Computed values

[r2SCAN] Sc3Zn2Ga [P4/mmm], (110) face, 7.0 Å thick film: mean distance to the nearest neighbour = 2.840 Å, distance between the film's outermost nuclei = 4.853 Å, shortest distance between two atoms = 2.810 Å
[r2SCAN] TiNbV [P4/nmm], neutral O interstitial defect, 24-site supercell: density of states within about 0.4 eV of the Fermi level = 1.254 states/eV per atom
[r2SCAN] In4P2AsSb [Pm], neutral P vacancy (site 4 of 4), 32-atom cell, from the pure elements: defect formation energy = 2.5 eV
[PBEsol] Ni7Al3 [C2/m]: energy of formation = -0.5 eV/atom
[HSE06] Mn2FePdNi2 [P4mm], (110) surface, 7.7 Å film: largest spin moment on one atom = 4.407 μB
[PBEsol] MgIn8, (001)-oriented slab, about 10 Å thick, with gallium in place of the outermost indium: mean distance to the nearest neighbour = 3.019 Å, height between the outermost atoms = 7.034 Å, distance from a replaced site to the nearest atom of the rest of the film = 3.107 Å
[PET-OMAD-S (machine-learned potential)] Ti2InS [R3m]: shear modulus (Hill average) = 54.90 GPa, Young's modulus (Hill average) = 140.0 GPa, elastic constant C11 = 163.3 GPa, elastic constant C12 = 59.27 GPa, elastic constant C13 = 79.46 GPa, elastic constant C33 = 171.7 GPa
[optPBE-vdW] YAu3 [Pmmn]: density of states within about 0.4 eV of the Fermi level = 0.368 states/eV per atom